DFT results

Crystal; Space group; System; Functional; Result
ordered Ta0.5Nb0.5O2; P21/c, #14; -1.5% axial strain in the [100] direction; r2SCAN; "lattice constant a 5.644 Å; lattice constant b 4.998 Å; lattice constant c 5.703 Å; density 7.970 g/cm³; mean distance to the nearest neighbour 2.001 Å; shortest distance from O to its first shell of neighbours 1.998 Å"
TaTiO4; Cmmm, #65; -3% axial strain in the [010] direction; CHGNet 0.3.0 (machine-learned potential); "energy relative to the unstrained cell 5.914 meV/atom; uniaxial stress, positive in tension -5.139 GPa"